DFT results

Crystal & Symmetry & System & Method & Remark & Result \\
\hline
Ga substituting for Ta in amorphous TaC & - & average over sites & RPBE on r2SCAN geometries & not checked against measurements; a learned potential made the glass; some hops differ from the host atom's; some hops don't start from their lowest state; sites were chosen for an easy hop of the host's atom & E$_{b}$(solute–V_Ta), neighbouring pair, positive for attraction 0.65 eV \\
HfZrO4 & Cmmm & Mn on Zr's site & DD-RSH-CAM & less sure for a partly filled d or f shell; a charge may not be stable; this method missed its lab check & charge-state transition level (0/-1) referenced to the VBM 1.74 eV; charge-state transition level (0/-1) under the CBM 4.78 eV \\